Simulation summary

We ran RPBE//r²SCAN+rVV10 on the etch step F2(g) → F (on a further Si and a further Si) + F (on its neighbour Si), with the surface's Si-Si parted (the first reaction of F2 near the Ge-Si dimer bond of (*Si)2(*SiH)GeH; Ge in place of the reacting Si atom) on Si(100)(2×1)-H, one H atop each dimer atom (simulation cell with a 1.18 nm² cross-section parallel to the surface) (remark: not checked against measurements) and found that its reaction energy (from the separated reactants to the product) is -5.04 eV. When the gas-phase dissociation InH(NEt2) → In(NEt2) + H is calculated with ωB97M-V//ωB97X-D3(BJ) (remark: not checked against measurements), the bond dissociation energy at 0 K is 1.06 eV. We ran r²SCAN-D4//ωB97M-V on the gas-phase reaction ZrEt4 → ZrHEt3 + C2H4 (remark: not checked against measurements; the saddle lies below the separated products) and found that its activation enthalpy at 298 K (one step) is 92.8 kJ/mol. We ran r²SCAN+rVV10 on a single W atom adsorbed on the Cu(100) surface at a biaxial tensile strain of 3% (remark: this method missed its lab check on metal adatoms; the adatom is metastable, as it's lower once it enters or rearranges the surface; functionals disagree on its spin) and found that its adsorption energy from the free atom (negative if bound) is -3.601 eV. When near-interfacial V_O in an amorphous HfO₂/InGa₃Zn₂O₈ bilayer, both layers amorphous (4.4 Å from interface 1 in a-HfO₂, coordinated by 3 Hf) is calculated with TASK (remark: one site in one model; one charge is only metastable; the glass itself may hold the carrier; the same calculation in HSE06 missed its lab check), the transition level above valence band of amorphous InGa3Zn2O8 (+1/0) is 3.67 eV. We ran r²SCAN-D4//ωB97X-D3(BJ) on the reactant complex of the gas-phase reaction Hf(CH3O)(MeCp)2(CH3) + Si(OH)(NH2)3 → Hf(OSi(NH2)3)(MeCp)2(CH3) + CH3OH (singlet; second reactant: a molecular model of a silanol on nitride; surface modeled: silicon nitride) (remark: not checked against measurements) and found that its enthalpy at 298 K relative to the separated reactants is -39.0 kJ/mol. We ran DFT (r2SCAN) on Si_{Al} in hexagonal Ti₂AlN in No. 194 and found that its Bader charge of Si is -1.64 e, its magnetic moment of Si is 0.0 μB, its relaxation volume is -4.2 Å³, its shortest Si-Ti distance is 2.78 Å and its shortest Si-Al distance is 3.00 Å. We ran DFT (r2SCAN) on an O atom (bonded to 3 In and 1 Zn at 2.02 to 2.26 Å) in indium zinc oxide (amorphous, 2 In per 1 Zn) (quenched sample no. 2, free of defects) (remark: such values missed their lab check; a learned potential made the glass) and found that its quadrupole coupling C_Q of ¹⁷O is 2.85 MHz and its field-gradient asymmetry η is 0.47. We ran r²SCAN+rVV10 on an unsupported 5-cation-layer (101) slab cleaved from ferroelectric o-ZrO₂ (Pca21) (bulk P ∥ c, clean slab, +/− faces set by P as cut) (remark: not checked against measurements; the film left that phase as it relaxed, and what it became depends on the search) and found that its spacing between cation layers 1 and 2 (counted from the polarization's positive face) is 1.497 Å, its spacing between cation layers 2 and 3 (counted from the polarization's positive face) is 2.053 Å, its spacing between cation layers 3 and 4 (counted from the polarization's positive face) is 2.048 Å and its spacing between cation layers 4 and 5 (counted from the polarization's positive face) is 1.500 Å. When the gas-phase reaction W(CO)3 → W(CO)2 + CO is calculated with PBE0-D3(BJ) (remark: this method missed its lab check), the bond dissociation enthalpy at 298 K is 283.1 kJ/mol and the reaction entropy at 298 K and 1 bar is 170 J/(mol K). When the reaction CH3OH* → CH2OH* + H* on Mo(110) precovered with 1.7 PhEt per nm² (1.75 nm² cell, PhEt: ethylbenzene) is calculated with optB88-vdW//rev-vdW-DF2 (remark: the same calculation in rev-vdW-DF2 missed its lab check on clean surfaces' barriers; the search may have missed a lower arrangement of the layer; any barrier to entering the layer is left out), the energy of the transition state relative to the gas-phase reactant is 0.04 eV. We ran HSE06 on r²SCAN+rVV10 geometries on germanium-alloyed rutile TiO₂ containing 7 Ge in place of Ti per 8 formula units (disorder modeled by one quasirandom supercell at zero stress) (remark: not checked against measurements) and found that its energy relative to 0.125 rutile TiO2 + 0.875 rutile GeO2 is 39.9 meV per formula unit. When the gas-phase reaction GaCl2(acac) → GaCl2 + acac (acac: acetylacetonato) is calculated with ωB97M(2)//PBE0-D3(BJ) (remark: not checked against measurements), the bond dissociation enthalpy at 298 K is 443.7 kJ/mol. When Si on Al's site at the threading edge (a-type) dislocation in AlN in P63mc (Burgers vector 1/3⟨11-20⟩, line along [0001], glide plane (1-100), core structure: 4 ring, one defect per 10.0 Å of line) is calculated with HSE06 on r²SCAN geometries (remark: the same calculation in r2SCAN missed its lab check in Si; the clean core has a lower form, which was corrected for), the binding energy to the dislocation (positive if they attract, charge +1) is 0.84 eV. When one He atom in amorphous TiO2 (at one cell's bottleneck, in a ring of 5 Ti and 5 O atoms, centred 1.73 Å from the nearest atom of the undisturbed glass, closest contact He to O 2.04 Å) is calculated with r²SCAN+rVV10 (remark: a learned potential made the glass), the length of the hop over the barrier is 3.8 Å, the largest net move of an atom of the glass in the hop over the barrier is 0.2 Å, the barrier of that single hop from its shallower side (at coarser settings) is 0.64 eV and the barrier of that single hop from its deeper side (at coarser settings) is 0.71 eV. When cubic ScNi₂Ga in No. 225 (J ∥ [11̄0] on (110), single crystal, Fuchs-Sondheimer-type diffuse surfaces with p = 0) is calculated with r²SCAN + a Boltzmann size-effect model (remark: not checked against measurements; its bulk resistivity comes from a calculation that missed its lab check), the square-wire resistivity at 295 K (5 nm wide) is 41.8 μΩ cm, the square-wire resistivity at 295 K (10 nm wide) is 31.2 μΩ cm and the square-wire resistivity at 295 K (20 nm wide) is 26.1 μΩ cm. We ran DFT (LDA) on AlN (wurtzite), La content 33.3% of cation sites ((0001) thin film under 0% biaxial strain, one quasirandom Al₃₂La₁₆N₄₈ supercell) (remark: not checked against measurements) and found that its lattice constant a is 3.347 Å and its lattice constant c is 5.349 Å. When Be_{Al} in sapphire (Al₂O₃) (ground-state structure at each charge state q) is calculated with hybrid DFT (HSE06) (remark: not checked against measurements), the lowest principal value of the elastic dipole (positive if it expands the crystal) (charge -1, Fermi level at the valence band top) is -1.9 eV, the middle principal value of the elastic dipole (positive if it expands the crystal) (charge -1, Fermi level at the valence band top) is 0.4 eV and the highest principal value of the elastic dipole (positive if it expands the crystal) (charge -1, Fermi level at the valence band top) is 0.4 eV. We ran RPBE//rev-vdW-DF2 on CH₃OH* → CH₃O* + H* on Ni/Si-terminated NiSi(111) and found that its activation barrier from the adsorbed reactant is 0.33 eV and its energy of the transition state relative to the gas-phase reactant is 0.08 eV. When perovskite SrTiO3 with 2 Nb for Ti and 1 Sr vacancy in 4 formula units (lowest arrangement found, stress-free, space group C2, pseudocubic axes a ≤ b ≤ c) is calculated with DFT-PBEsol (remark: the same calculation in r2SCAN+rVV10 missed its lab check; the cell is polar, so this may be a frozen ferroelectric's response; omits the quantum motion that keeps real SrTiO3 non-polar), the soft-mode frequency along a is 31 cm-1, the soft-mode frequency along b is 109 cm-1, the soft-mode frequency along c is 57 cm-1, the soft-mode share of the ionic permittivity along a is 0.16, the soft-mode share of the ionic permittivity along b is 0.10 and the soft-mode share of the ionic permittivity along c is 0.13. When the aqueous cleavage of the Si-Si bond of Si(OH)3-SiH2BH3⁻ (a cluster model of boron-doped silicon) by HF (microsolvated by 3 extra waters, 1 mol/L etchant, associative route) is calculated with LC-ωPBE-D3(BJ)/SMD//B3LYP-D4 (remark: this method missed its lab check), the Gibbs energy of the reactant complex relative to the separated reactants (25 °C) is 19.6 kJ/mol, the Gibbs energy of the first transition state relative to the separated reactants (Si-F forms, 25 °C) is 91.7 kJ/mol, the Gibbs energy of the intermediate relative to the separated reactants (adduct, 25 °C) is 67.2 kJ/mol, the Gibbs energy of the second transition state relative to the separated reactants (Si-Si breaks and 2 H transfers, 25 °C) is 189.6 kJ/mol and the Gibbs energy of the product complex relative to the separated reactants (25 °C) is -107.3 kJ/mol. We ran DFT (r2SCAN) on an extra Co atom in amorphous Si2N2O (charge +2, mean over cells' lowest sites) (remark: this method missed its lab check; a learned potential made the glass; the guest binds to a flaw of the glass in some cells) and found that its distance from Co to its nearest atom is 1.91 Å. We ran HSE06 + Boltzmann transport with a constant relaxation time on orthorhombic NaSi₆ in No. 63 (structure optimized with r2SCAN, axes chosen so that c > b > a) (remark: the same calculation in r2SCAN missed its lab check on Hall coefficients for a constant mean free path; so anisotropic that a polycrystal's value can lie far from the mean) and found that its ordinary weak-field Hall coefficient at 295 K (negative if electron-like) (field along a) is -13.7 ×10⁻¹⁰ m³/C, its ordinary weak-field Hall coefficient at 295 K (negative if electron-like) (field along b) is -3.31 ×10⁻¹⁰ m³/C, its ordinary weak-field Hall coefficient at 295 K (negative if electron-like) (field along c) is -1.78 ×10⁻¹⁰ m³/C and its ordinary weak-field Hall coefficient at 295 K (negative if electron-like) (averaged over directions) is -6.27 ×10⁻¹⁰ m³/C. When the dissociation of gaseous GeCl₂(OH)₂ into GeCl₂(OH) and OH is calculated with ωB97M-V//ωB97X-D3(BJ) (remark: not checked against measurements), the bond dissociation energy at 0 K is 4.20 eV.